{"compound": "CuScBiCrO6", "space_group": "Cm", "method": "PBEsol+SOC", "total magnetic moment per atom [Bohr magnetons per atom]": 0.24}
{"compound": "copper metasilicate", "space_group": "Pmma, no. 51", "system": "-1.5% uniaxial strain along [010]", "method": "HSE06+D3(BJ)", "remark": "not the ground state", "total magnetic moment per atom [Bohr magnetons per atom]": 0.20}
{"compound": "EuZn", "space_group": "P4/mmm, no. 123", "method": "PBEsol", "total magnetic moment per atom [Bohr magnetons per atom]": 0.00}
{"compound": "MoTlOCl4", "space_group": "C2, no. 5", "system": "+0.75% biaxial strain in the (100) plane", "method": "vdW-DF-C09", "total magnetic moment per atom [Bohr magnetons per atom]": 0.14}
{"compound": "Cu2FeI4", "space_group": "I-42m", "method": "r2SCAN+rVV10", "total magnetic moment per atom [Bohr magnetons per atom]": 0.00}
{"compound": "Co4S3OCl4", "space_group": "P3m1, no. 156", "system": "on the lattice of Ir4S3OCl4", "method": "r2SCAN+rVV10", "total magnetic moment per atom [Bohr magnetons per atom]": 0.50}
{"compound": "1T-VS2", "space_group": "P-3m1", "method": "r2SCAN+rVV10", "total magnetic moment per atom [Bohr magnetons per atom]": 0.33}
{"compound": "NiAl2S4", "space_group": "C2/m", "method": "HSE12", "total magnetic moment per atom [Bohr magnetons per atom]": 0.00}